Calculations on AlGeSe (R-3m) with r2SCAN+rVV10 yield a heat of formation of -0.58 eV atom⁻¹.

With r2SCAN meta-GGA, we obtain for the (103) surface of SrPd2Bi2 (P4/nmm) a surface energy of 0.64 J m⁻².

Calculations on Ba₂₄N₈BrF₂₃ (P1) with r2SCANh yield a magnetic moment of 0.00 μB per atom.

With G₀W₀@r2SCAN, we obtain for S (P3₂21) a lowest direct bandgap relative to the fundamental bandgap (one-shot GW with spin-orbit interaction) of 0.17 eV.

With r2SCAN meta-GGA, we obtain for Hf₂SnN₄ (Imma) a heat of formation of -1.13 eV atom⁻¹.

Calculations on Ti₄Si₂Te (Cmce) with r2SCAN meta-GGA yield a G of 80 GPa and a modulus of elasticity in tension of 197 GPa.

With HSE06 hybrid DFT, we obtain for CuTaO₃ (R-3) a mean atomic volume of 12.1 Å³/atom.

Calculations on MgZn₂Cl₆ (11-23) (P-31m) with r2SCAN+rVV10 yield a surface energy of 0.25 J m⁻².